* gaseous IrOCl, name: chlorooxoiridium: binary-encounter-Bethe (BEB) theory on G0W0 levels//ωB97X-D3(BJ) (remark: not checked against measurements) σ_ion (total, electron impact, 70 eV) 10.4 Å², σ_ion (total, electron impact, 100 eV) 10.2 Å², σ_ion (total, electron impact, 200 eV) 8.34 Å², σ_ion (total, electron impact, 500 eV) 5.02 Å², σ_ion (total, electron impact, 1000 eV) 3.07 Å²
* gaseous HfH(NMe2)3, name: tris(dimethylamido)hydridohafnium: binary-encounter-Bethe (BEB) theory on G0W0 levels//ωB97X-D3(BJ) (remark: not checked against measurements) σ_ion (total, electron impact, 70 eV) 31.6 Å², σ_ion (total, electron impact, 100 eV) 30.6 Å², σ_ion (total, electron impact, 200 eV) 24.1 Å², σ_ion (total, electron impact, 500 eV) 14.0 Å², σ_ion (total, electron impact, 1000 eV) 8.49 Å²
* gaseous TiCl3(hmds), name: (bis(trimethylsilyl)amido)trichlorotitanium: binary-encounter-Bethe (BEB) theory on Hartree-Fock orbitals with an ωB97M-V threshold (remark: not checked against measurements) σ_ion (total, electron impact, 70 eV) 35.8 Å², σ_ion (total, electron impact, 100 eV) 34.7 Å², σ_ion (total, electron impact, 200 eV) 27.4 Å², σ_ion (total, electron impact, 500 eV) 15.9 Å², σ_ion (total, electron impact, 1000 eV) 9.62 Å²
* gaseous Ga(hfac), name: (hexafluoroacetylacetonato)gallium: binary-encounter-Bethe (BEB) theory on G0W0 levels//ωB97X-D3(BJ) (remark: not checked against measurements) σ_ion (total, electron impact, 70 eV) 20.0 Å², σ_ion (total, electron impact, 100 eV) 21.0 Å², σ_ion (total, electron impact, 200 eV) 18.8 Å², σ_ion (total, electron impact, 500 eV) 12.3 Å², σ_ion (total, electron impact, 1000 eV) 7.87 Å²